Calculated properties

hydroxylated w-ZnO(0001) with a bridging OH coverage of 5.6 nm⁻², surface Zn atom (bonded to 4 O; 1.3 Å below the adsorbate-free surface's top heavy atom) beside intact adsorbed SiMe3(NMe2), at a coverage of 0.92/nm²
functional: r²SCAN ΔSCF on r²SCAN+rVV10 geometries
remark: its lab check passed, but had no case like this; the slab has an unscreened polarization field; a bond of the surface opens
Zn 2p3/2 XPS shift due to final-state effects, measured from the substrate's own peak: 0.16 eV